First-principles data

Formula, Space group, System, Functional, Remark, Mean electron mass [m_e]
B12GeC2, No. 8, -1.2% uniaxial strain parallel to [001], GLLB-SC, doubtful, 0.43